clean Mo(110) surface, MoCl5 adsorbed on a full inhibitor layer of tris(dimethylamino)(methyl)silane (bound by SiMe(NMe2)3 → SiC5H15N2* + C2H6N*; 1.3 per nm²), 1.54 nm² cell / r2SCAN+rVV10 (remark: not checked against measurements; the adsorbed precursor is ionized, so this holds only at about one per cell) / E_ads of the molecule (negative = bound): -2.36 eV
AlAs [F-43m], in tension along [100], other stresses relaxed / PBEsol (remark: the same calculation in r2SCAN missed its lab check) / tensile σ_ideal (first true-stress peak): 22.3 GPa
atomic H adsorbed on α-cristobalite SiO2(101) with 4.9 F per nm², coverage 0.61 per nm² / r2SCAN+rVV10 (remark: not checked against measurements) / adsorption energy (negative if bound): -0.08 eV / ΔE_ads relative to ½ H2(g): 2.25 eV
NH3(ad) → NH2(ad) + H(ad) on β-Mo2N(001) (Mo/N-terminated) / RPBE//rev-vdW-DF2 (remark: the program warned about an electronic state) / ETS − EIS, with the adsorbed reactant as initial state: 1.24 eV